Calculated properties

According to PW6B95-D3(BJ)//ωB97X-D3(BJ), the gas-phase reaction Hf(CH3O)(MeCp)2(CH3) + cyclo[NHSiH2NHSiH2] → Hf(cyclo[NSiH2NHSiH2])(MeCp)2(CH3) + CH3OH (second reactant: a molecular model of a silazane ring of two Si; surface modeled: silicon nitride) (remark: not checked against measurements; a structure keeps a stray imaginary mode) has a molar reaction enthalpy ΔrH at T = 298 K of 28.8 kJ/mol. According to ωB97M-V//r2SCAN+rVV10 with a CCSD(T) cluster correction, the etch step (*CH2)(*O)2SiF + H(g) → (*O)2SiHF + *CH2• (H• breaking the Si-C back bond, from the Si side; CH2 in place of one of the site's O neighbours) on α-cristobalite SiO2(101) with 4.9 single silanols per nm² (1.63 nm² cell) (remark: this method missed its lab check on barriers; semilocal DFT tends to lower or remove radicals' barriers) has a forward activation barrier starting from the adsorbed reactant of 1.02 eV, a transition-state energy relative to the separated reactants of 1.02 eV, an activation energy of the reverse reaction of 0.61 eV and an overall energy barrier (largest energy rise from any state to any later state) of 1.02 eV. At the transition-state theory on ωB97M-V//r2SCAN+rVV10 level, the reaction Ru(dmbd)(CO)3 → RuC9H10O3(NH2)* (in which the surface's Si-N bond parts, with what it took from the surface in brackets; Ru(dmbd)(CO)3 = tricarbonyl(2,3-dimethylbutadiene)ruthenium) at a full inhibitor layer of acetic acid (bound by AcOH + NH2* → C2H3O2* + NH3; 4.3 per nm²) on NH2/NH-terminated amorphous Si3N4 (4.3 NH2/nm², 4.3 NH/nm²) (1.16 nm² slab cell, gas phase at 10 Pa) (remark: not checked against measurements; its edge-sharing tetrahedra may be unusually reactive; one patch of a glass that a learned potential made; the slab has a lower form; with estimated vibrations) shows a log10 of the net rate per site in s⁻¹ at 150 °C, ignoring competing reactions of -15.9, a log10 of the net rate per site in s⁻¹ at 250 °C, ignoring competing reactions of -13.5 and a log10 of the net rate per site in s⁻¹ at 350 °C, ignoring competing reactions of -12.6. At the HSE06 on r2SCAN geometries level, a Zn atom (bonded to 4 O; 3.99 Å from the defect) at interstitial H (charge -1; as H on metal; nearest metals Zn at 1.6 Å, In at 2.1 Å, Ga at 2.4 Å, Ga at 3.1 Å and Ga at 3.2 Å) in amorphous phase of In-Ga-Zn-O with 1:3:2 cation stoichiometry (remark: such values missed their lab check; a learned potential made the glass; usually not the lowest form at this charge; includes a lasting rearrangement of the glass) shows a ⁶⁷Zn C_Q of -12.3 MHz.